Calculated properties

We ran r2SCAN meta-GGA on Pb2Te5 (space group C2/m) and found that its average of the 3 shortest interatomic distances from the Pb site is 3.034 Å.